First-principles data

We ran DFT (r2SCAN) on La2Ni4Ga3 (space group Cmce) and found that its minimum nickel–gallium bond distance d_min is 2.45 Å and its minimum lanthanum–nickel bond distance d_min is 2.70 Å.

When CoNb (space group Pnma, No. 62) is calculated with DFT (r2SCAN), the 450 nm reflectance is 59 %, the 550 nm reflectance is 59 %, the 633 nm reflectance is 62 % and the 650 nm reflectance is 61 %.

We ran DFT (r2SCAN) on BaSc2Pt9 (space group R-3m) and found that its resistivity–mean free path product along the worst axis is 24.8 ×10⁻¹⁶ Ω m².

We ran r²SCAN with spin–orbit coupling on ThAgRbSe3 (space group Cmcm, No. 63) and found that its spin splitting of the valence band is 0.00 meV, its valence-band spin-splitting strength αv is 0.00 eV Å, its magnitude of the conduction-band spin splitting is 0.00 meV and its coefficient α of the linear-in-k spin splitting in the conduction band is 0.00 eV Å.

When Sn2Zn2RbCs3 (space group Pm, No. 6) is calculated with DFT (r2SCAN), the m*_DOS (electrons) is 1.3 m0, the effective density of states in the conduction band at 300 K is 3.9e+19 per cm³, the energy distance from the lowest conduction band to the next is 0.33 eV, the valence-band hole effective mass is 1.5 m0, the valence-band density-of-states effective mass is 1.6 m0 and the hole effective density of states (Nv) at 300 K is 5e+19 per cm³.

When Pd3NiLa4 (space group Pmm2, No. 25) is calculated with DFT (r2SCAN), the average QTAIM atomic volume of La is 23.6 Å3, the average QTAIM atomic volume of Ni is 23.1 Å3 and the average QTAIM atomic volume of Pd is 27.3 Å3.

We ran DFT (r2SCAN) on Ag2CaSr (space group Amm2, No. 38) and found that its 44 component of the elastic stiffness tensor in Voigt notation is 15.7 GPa, its 55 component of the elastic stiffness tensor in Voigt notation is 20.3 GPa and its 66 component of the elastic stiffness tensor in Voigt notation is 19.4 GPa.

When AuAgLa (space group Immm, No. 71) is calculated with DFT (r2SCAN), the resistivity–mean free path product along the worst axis is 19.3 ×10⁻¹⁶ Ω m².